Calculated properties

compound  case  method  Hirshfeld charge q(Al) [e]  net Hirshfeld charge of each methyl (CH3) ligand [e]  Hirshfeld charge on the pyrrolidino ligand [e]  Al Hirshfeld spin population  Hirshfeld spin on each CH₃ ligand  Hirshfeld spin population on the pyrrolidino ligand
gaseous AlMe2(NC4H8)⁺  doublet, cation of: dimethyl(pyrrolidino)aluminium  ωB97X-D3(BJ)  0.70  -0.10  0.50  0.05  0  0.95